DFT results

- Pd7Cd [Fm-3m, #225]: PET-MAD-S 1.6 (machine-learned potential) shear modulus (VRH average) 44.27 GPa, aggregate Young's modulus Y (VRH) 121.5 GPa, elastic tensor component C11 191.9 GPa, elastic tensor component C12 142.6 GPa, elastic tensor component C44 65.47 GPa, Poisson's ratio (Hill) 0.373
- Ti2CoAl4 [Cm]: PET-OMat-S (machine-learned potential) shear modulus (VRH average) 47.02 GPa, aggregate Young's modulus Y (VRH) 123.5 GPa, Poisson's ratio (Hill) 0.313, polycrystalline longitudinal sound velocity 6.465 km/s, polycrystalline shear wave velocity 3.374 km/s, elastic Debye temperature θ_D 454.9 K
- K2PdH3Cl [Amm2, #38]: PET-MAD-S 1.6 (machine-learned potential) shear modulus (VRH average) 9.02 GPa, aggregate Young's modulus Y (VRH) 21.49 GPa, Poisson's ratio (Hill) 0.192, polycrystalline longitudinal sound velocity 2.930 km/s, polycrystalline shear wave velocity 1.810 km/s, elastic Debye temperature θ_D 221.9 K
- BaPd2AsSb [I4/mmm, #139]: PET-OMAD-S (machine-learned potential) shear modulus (VRH average) 33.81 GPa, aggregate Young's modulus Y (VRH) 89.16 GPa, elastic tensor component C11 126.0 GPa, elastic tensor component C12 52.49 GPa, elastic tensor component C13 63.54 GPa, elastic tensor component C33 126.8 GPa
- BeSc2SiN4 [I-42m, #121]: PET-OMat-S (machine-learned potential) shear modulus (VRH average) 38.29 GPa, aggregate Young's modulus Y (VRH) 105.9 GPa, elastic tensor component C11 196.4 GPa, elastic tensor component C12 117.5 GPa, elastic tensor component C13 135.2 GPa, elastic tensor component C33 196.9 GPa
- TiCoAl2 [P4/mmm, #123]: MACE-MPA-0 (machine-learned potential) shear modulus (VRH average) 82.93 GPa, aggregate Young's modulus Y (VRH) 209.9 GPa, elastic tensor component C11 223.9 GPa, elastic tensor component C12 103.3 GPa, elastic tensor component C13 120.3 GPa, elastic tensor component C33 207.0 GPa
- InAlSe2 [Cm]: DFT-PBEsol shear modulus (VRH average) 15.20 GPa, aggregate Young's modulus Y (VRH) 37.58 GPa, Poisson's ratio (Hill) 0.236, polycrystalline longitudinal sound velocity 3.019 km/s, polycrystalline shear wave velocity 1.774 km/s
- Mn6CAs2 [P-31m], at 10 GPa: MACE-MPA-0 (machine-learned potential) shear modulus (VRH average) 59.14 GPa, aggregate Young's modulus Y (VRH) 161.8 GPa, elastic tensor component C11 297.3 GPa, elastic tensor component C12 169.9 GPa, elastic tensor component C13 140.4 GPa, elastic tensor component C33 349.5 GPa
- HfMgTi2Sb2 [I4mm, #107]: DFT-PBEsol shear modulus (VRH average) 28.63 GPa, aggregate Young's modulus Y (VRH) 77.85 GPa, elastic tensor component C11 121.5 GPa, elastic tensor component C12 71.84 GPa, elastic tensor component C13 68.93 GPa, elastic tensor component C33 182.6 GPa
- TaW5Mo4 [P4/mmm, #123]: EAM (force field) shear modulus (VRH average) 130.7 GPa, aggregate Young's modulus Y (VRH) 339.9 GPa, elastic tensor component C11 458.4 GPa, elastic tensor component C12 196.8 GPa, elastic tensor component C13 196.7 GPa, elastic tensor component C33 458.1 GPa
- Co6Zn3Al2Ga [Cmmm]: PET-OMat-S (machine-learned potential) shear modulus (VRH average) 90.97 GPa, aggregate Young's modulus Y (VRH) 230.7 GPa, Poisson's ratio (Hill) 0.268, polycrystalline longitudinal sound velocity 6.027 km/s, polycrystalline shear wave velocity 3.393 km/s, elastic Debye temperature θ_D 493.7 K
- Cd2Sn2PSb3 [C2, #5]: MACE-MPA-0+D3(BJ) (machine-learned potential) shear modulus (VRH average) 10.32 GPa, aggregate Young's modulus Y (VRH) 28.65 GPa, Poisson's ratio (Hill) 0.389, polycrystalline longitudinal sound velocity 3.176 km/s, polycrystalline shear wave velocity 1.355 km/s, elastic Debye temperature θ_D 144.1 K
- LaYO3 [Imma, #74]: DFT-PBEsol shear modulus (VRH average) 58.34 GPa, aggregate Young's modulus Y (VRH) 153.2 GPa, Poisson's ratio (Hill) 0.313, polycrystalline longitudinal sound velocity 5.950 km/s, polycrystalline shear wave velocity 3.104 km/s
- Cs2NiBrCl5 [I4mm, #107]: DFT-PBEsol shear modulus (VRH average) 6.39 GPa, aggregate Young's modulus Y (VRH) 16.25 GPa, elastic tensor component C11 22.60 GPa, elastic tensor component C12 6.08 GPa, elastic tensor component C13 8.39 GPa
- Rh2Co3PtAl2 [Pmmm]: MACE-MPA-0 (machine-learned potential) shear modulus (VRH average) 67.56 GPa, aggregate Young's modulus Y (VRH) 180.9 GPa, Poisson's ratio (Hill) 0.339, polycrystalline longitudinal sound velocity 5.256 km/s, polycrystalline shear wave velocity 2.597 km/s, elastic Debye temperature θ_D 368.3 K
- RbSnBi [P63mc, #186]: N12 shear modulus (VRH average) 10.61 GPa, aggregate Young's modulus Y (VRH) 26.64 GPa, elastic tensor component C11 35.32 GPa, elastic tensor component C12 13.84 GPa, elastic tensor component C13 10.48 GPa, elastic tensor component C33 26.01 GPa
- COSe [R3m, #160], lattice parameters set to COS values: SevenNet-l3i5+D3(BJ) (machine-learned potential) shear modulus (VRH average) 5.19 GPa, aggregate Young's modulus Y (VRH) 13.40 GPa, elastic tensor component C11 21.09 GPa, elastic tensor component C12 8.80 GPa, elastic tensor component C13 -0.50 GPa, elastic tensor component C33 39.27 GPa
- Ni2Co3Ga [Cmmm, #65]: PET-OMat-S (machine-learned potential) shear modulus (VRH average) 67.59 GPa, aggregate Young's modulus Y (VRH) 179.5 GPa, Poisson's ratio (Hill) 0.328, polycrystalline longitudinal sound velocity 5.446 km/s, polycrystalline shear wave velocity 2.756 km/s, elastic Debye temperature θ_D 409.7 K
- MnRh2WO8 [P2/m, #10]: MACE-MPA-0 (machine-learned potential) shear modulus (VRH average) 56.68 GPa, aggregate Young's modulus Y (VRH) 153.1 GPa, Poisson's ratio (Hill) 0.350, polycrystalline longitudinal sound velocity 5.933 km/s, polycrystalline shear wave velocity 2.848 km/s, elastic Debye temperature θ_D 424.4 K
- Ni2PbGa2 [P63/mmc, #194], lattice parameters set to Pt2PbGa2 values: MACE-MPA-0 (machine-learned potential) shear modulus (VRH average) 22.47 GPa, aggregate Young's modulus Y (VRH) 56.11 GPa, elastic tensor component C11 60.45 GPa, elastic tensor component C12 25.86 GPa, elastic tensor component C13 24.58 GPa, elastic tensor component C33 63.48 GPa
- InSbO4 [Cmmm, #65]: CHGNet 0.3.0 (machine-learned potential) shear modulus (VRH average) 52.02 GPa, aggregate Young's modulus Y (VRH) 138.5 GPa, Poisson's ratio (Hill) 0.331, polycrystalline longitudinal sound velocity 5.643 km/s, polycrystalline shear wave velocity 2.834 km/s, elastic Debye temperature θ_D 404.1 K
- Fe5Ge [P-3m1, #164]: PET-OMat-S (machine-learned potential) shear modulus (VRH average) 65.02 GPa, aggregate Young's modulus Y (VRH) 168.7 GPa, elastic tensor component C11 269.0 GPa, elastic tensor component C12 95.48 GPa, elastic tensor component C13 61.68 GPa, elastic tensor component C33 276.1 GPa
- CsRb3Gd4Se8 [R-3m]: DFT-r2SCAN shear modulus (VRH average) 23.00 GPa, aggregate Young's modulus Y (VRH) 57.36 GPa, elastic tensor component C11 72.39 GPa, elastic tensor component C12 20.07 GPa, elastic tensor component C13 22.01 GPa, elastic tensor component C33 67.00 GPa
- MoMnCoZn [F-43m]: MACE-MPA-0 (machine-learned potential) shear modulus (VRH average) 53.33 GPa, aggregate Young's modulus Y (VRH) 145.3 GPa, elastic tensor component C11 200.4 GPa, elastic tensor component C12 164.7 GPa, elastic tensor component C44 106.3 GPa, Poisson's ratio (Hill) 0.363
- Cs2HgF6 [Fm-3m]: PET-MAD-S 1.6 (machine-learned potential) shear modulus (VRH average) 10.01 GPa, aggregate Young's modulus Y (VRH) 24.89 GPa, elastic tensor component C11 27.60 GPa, elastic tensor component C12 10.38 GPa, elastic tensor component C44 11.08 GPa, Poisson's ratio (Hill) 0.243
- Al2Ga2PAs3 [F-43m, #216]: DFT-PBEsol shear modulus (VRH average) 42.89 GPa, aggregate Young's modulus Y (VRH) 107.9 GPa, elastic tensor component C11 113.7 GPa, elastic tensor component C12 54.75 GPa, elastic tensor component C44 55.15 GPa
- ScSH [P-6m2]: DFT-PBEsol shear modulus (VRH average) 93.67 GPa, aggregate Young's modulus Y (VRH) 221.4 GPa, elastic tensor component C11 243.0 GPa, elastic tensor component C12 65.57 GPa, elastic tensor component C13 42.77 GPa
- TiZr3S6Se2 [R-3m, #166]: DFT-PBEsol shear modulus (VRH average) 27.22 GPa, aggregate Young's modulus Y (VRH) 67.52 GPa, elastic tensor component C11 77.45 GPa, elastic tensor component C12 23.80 GPa, elastic tensor component C13 23.33 GPa, elastic tensor component C33 95.73 GPa
- RbCdCl2Br [P4/mmm, #123]: PET-OMAD-S+D3(BJ) (machine-learned potential) shear modulus (VRH average) 14.92 GPa, aggregate Young's modulus Y (VRH) 39.26 GPa, elastic tensor component C11 69.83 GPa, elastic tensor component C12 20.00 GPa, elastic tensor component C13 18.67 GPa, elastic tensor component C33 65.34 GPa
- Mg2PSb3 [Cmc21, #36]: PET-MAD-S 1.6 (machine-learned potential) shear modulus (VRH average) 10.24 GPa, aggregate Young's modulus Y (VRH) 27.97 GPa, Poisson's ratio (Hill) 0.365, polycrystalline longitudinal sound velocity 3.483 km/s, polycrystalline shear wave velocity 1.605 km/s, elastic Debye temperature θ_D 171.4 K
- wurtzite BeTe: PET-MAD-S 1.6 (machine-learned potential) shear modulus (VRH average) 36.42 GPa, aggregate Young's modulus Y (VRH) 89.25 GPa, elastic tensor component C11 107.7 GPa, elastic tensor component C12 32.64 GPa, elastic tensor component C13 20.92 GPa, elastic tensor component C33 123.4 GPa
- inverse perovskite La3InO: MACE-MPA-0 (machine-learned potential) shear modulus (VRH average) 37.20 GPa, aggregate Young's modulus Y (VRH) 94.51 GPa, elastic tensor component C11 120.5 GPa, elastic tensor component C12 42.64 GPa, elastic tensor component C44 36.08 GPa, Poisson's ratio (Hill) 0.270